DFT results

Formula & Symmetry & Method & Remark & Result \\
\hline
AuSn$_3$Sb$_2$ & Immm & r2SCAN+rVV10 & metallic, and in good metals electrons carry most of the heat & bulk over shear modulus 2.68; longitudinal sound speed 3.33 km/s; transverse sound speed 1.66 km/s; mean sound speed 1.87 km/s; Debye temperature 188 K; minimum lattice thermal conductivity 0.43 W/(m K) \\
K2LiMnCl6 & P-3m1 & r2SCAN+U+rVV10 & - & wavelength (dip in reflectance) 650 nm; reflectance (dip in reflectance) 3 % \\
In2UCl6 & P21/c & r2SCAN+U & - & electrons per atom (filled shells, Cl 3p) 5.3; band centre from the valence band top (filled shells, Cl 3p) -2.56 eV \\
YPt4GaAl2 & R-3m & r2SCAN & - & states at Fermi level with spin-orbit coupling 0.21 per eV per atom \\
KIn$_2$NpI$_6$ & R3 & r2SCAN+rVV10 & - & theoretical least direct gap 1.78 eV; theoretical band gap with spin-orbit coupling 1.78 eV \\
LiMoP$_2$O$_7$ & P2$_1$ & HSE06 & - & theoretical band gap 3.86 eV \\
CaFe$_4$O$_6$ & Cmcm & r2SCAN+U & - & electrons per atom (filled shells, Fe 3d) 5.9; band centre from the valence band top (filled shells, Fe 3d) -5.30 eV; electrons per atom (filled shells, O 2p) 5.2; band centre from the valence band top (filled shells, O 2p) -4.22 eV \\
LaSc$_2$Fe$_9$ & R-3m & r2SCAN & - & volume 15.0 Å³ per atom \\
EuGa$_2$O$_4$ & Ama2 & r2SCAN & - & energy of formation -2.40 eV per atom \\
C6H8N2 & P21/c & r2SCAN+rVV10 & - & nearest neighbours (C–H) 1.09 Å; nearest neighbours (C–N) 1.33 Å \\
CmV(PO$_4$)$_2$ & C2 & r2SCAN+U & - & hole mass (along b) 17 m_e \\
Nb12RuAl3 & Pmmm & r2SCAN & - & states at the Fermi level per eV per atom of its element (Nb 4d) 1.01; states at the Fermi level per eV per atom of its element (Ru 4d) 0.25; states at the Fermi level per eV per atom of its element (Al 3p) 0.24 \\
Y3AuS & Pnma & r2SCAN+rVV10 & - & energy of formation -1.31 eV per atom \\
Pt$_2$Te & Cmcm & r2SCAN+rVV10 & - & permittivity at 633 nm (ε1) -3.6; permittivity at 633 nm (ε2) 20 \\
BaAgF$_5$ & C2/c & r2SCAN & - & net moment 0.00 μB per atom \\
Rb$_2$KPuF$_6$ & C2/m & r2SCAN+U & - & electrons per atom (filled shells, Pu 5f) 5.2; band centre from the valence band top (filled shells, Pu 5f) -0.47 eV; electrons per atom (filled shells, F 2p) 5.6; band centre from the valence band top (filled shells, F 2p) -5.11 eV \\